Calculated properties

1. chalcopyrite BeSiN2 [I-42d], interstitial Be, in the growth that favours it most: r²SCAN with HSE06 band edges (remark: further charges may be stable) formation energy with Fermi level at valence band top (charge +2) -3.42 eV, formation energy with Fermi level at valence band top (charge +1) 1.33 eV